Simulation summary

## Na3Cu2FeO6 in C2/m
r2SCAN+U results
largest site-resolved magnetic moment: 4.01 μ_B
volume magnetization μ0M: 0.00 T
energy by which FM order is favored over the best competing order: -2 meV per magnetic atom

## NbCoGe in Pnma
DFT (r2SCAN) results
remark: the magnetic order is undecided
largest site-resolved magnetic moment: 0.55 μ_B
volume magnetization μ0M: 0.00 T
modulus of the electron spin polarization P(EF): 0.00 %
energy by which FM order is favored over the best competing order: -2 meV per magnetic atom

## AgO in P4_2/mmc
DFT (r2SCAN) results
net spin moment: 0.00 Bohr magnetons per atom

## In2BiP in I-42d
r2SCAN+rVV10 results
remark: with spin-orbit coupling
energy relative to competing phases: 45 meV atom⁻¹

## CaAu6Bi2 in P3m1
DFT (r2SCAN) results
remark: with spin-orbit coupling
energy relative to competing phases: 44 meV atom⁻¹

## MgSb2O6 in P4_2/mnm
hybrid DFT (HSE06) results
electron Fermi-surface complexity factor calculated with the HSE06 hybrid functional: 1
HSE06 conduction-band effective mass in the light-mass direction: 0.29 m_e
me* (HSE06, heaviest direction): 0.34 m_e
smallest HSE06-calculated vertical energy difference between the electron band and the next band near the CB edge: 2.11 eV
assured electron Fermi-surface complexity factor Nv*K* at the HSE06 level: 1
assured m*_DOS,e (HSE06): 0.32 m_e

## MnSn7O16 in Immm, (100) face
DFT (r2SCAN) results
surface energy per unit area: 1.28 J/m2

## Ag2HgSiSeS3 in Cm
DFT (r2SCAN) results
lowest E_f (antisite pair): 0.12 eV

## Cd3ZnSe4 in I-42m
the study of doping limits (r2SCAN+rVV10, against HSE06's band edges) results
n-type dopability limit below the conduction-band minimum (CBM): -0.72 eV
p-type pinning level E_pin − E_VBM: -0.22 eV

## Sn15CH64 in P1, (1-10) face
r2SCAN+rVV10 results
surface energy per unit area: 0.09 J/m2

## CuAu7 in Fm-3m
DFT (r2SCAN) results
ΔHf: 0.01 eV per atom

## Ba3Lu4O9 in R3
DFT (r2SCAN) results
density: 8.07 g/cc
energy relative to competing phases: -12 meV atom⁻¹
cohesive energy of the solid: 6.55 eV per atom

## Ag8In8Te15Br in C2
HSEsol results
cell volume per atom: 33.0 Å³ per atom

## Cu2ZnGeTeS3 in Cm, (001) face
DFT (r2SCAN) results
surface energy per unit area: 0.42 J/m2

## Ca3Ag3In8 in Immm
DFT (r2SCAN) results
bulk modulus B0: 54 GPa

## Ti5Rh6Ge in P2/m, (121) surface
DFT (r2SCAN) results
surface energy per unit area: 1.85 J/m2

## Ag4GaIr3(SO4)8 in P-1
r2SCANh results
ΔHf: -1.20 eV per atom

## Sc3Se in Pnma, (021) face
DFT (r2SCAN) results
surface energy per unit area: 1.13 J/m2

## Sc3ZrN3 in I-43m, Se_i center
DFT (r2SCAN) results
remark: with one N atom pushed out of its site, with the framework broken
Eb of one added Se atom: 1.09 eV

## calciotantite (CaTa4O11), (11-20) face
DFT (r2SCAN) results
VBM depth below vacuum: 7.40 eV

## Pb2Sb2Te4S in P-3m1
HSE06+D3 results
calculated band-gap energy: 0.40 eV

## AcAgBi2 in P4/nmm
r2SCAN+rVV10 results
bulk modulus B0: 58 GPa

## CuInTe2 in I-42d
DFT (r2SCAN) results
density: 5.94 g/cc
energy relative to competing phases: -31 meV atom⁻¹
cohesive energy of the solid: 3.07 eV per atom
observed: density 6.1 g/cm³ (chalcopyrite), cohesive energy 2.78 eV per atom (heat of atomization)

## MgCd3S4 in Pmn21, neutral S vacancy, S-rich
DFT (r2SCAN) results
formation energy: 3.08 eV

## V8NH2 in C2/m, (40-1) face
DFT (r2SCAN) results
surface energy per unit area: 2.58 J/m2

## Tl2BiTe3 in Immm, (103) face
RPBE results
surface energy per unit area: 0.06 J/m2

## PrMg8Zn4 in I4/mmm
DFT (r2SCAN) results
cell volume per atom: 20.1 Å³ per atom

## NiSi31B16P16 in C2
DFT (r2SCAN) results
bulk modulus B0: 125 GPa

## Sr2Sc2(B2O5)(BO3)2 in P-1
DFT (r2SCAN) results
density: 3.65 g/cc
energy relative to competing phases: 0 meV atom⁻¹
cohesive energy of the solid: 6.73 eV per atom

## PrSc15In16S48 in P1
HSE06+D3 results
remark: 4f moments left out
net spin moment: 0.00 Bohr magnetons per atom

## Sm2Rh3Ge in R-3m, (01-12) surface
RPBE results
adsorption energy of intact N2 (RPBE): -0.87 eV

## PtSO4 in C2/c
hybrid DFT (HSE06) results
calculated minimum direct band gap: 3.68 eV
calculated band-gap energy (incl. SOC): 3.58 eV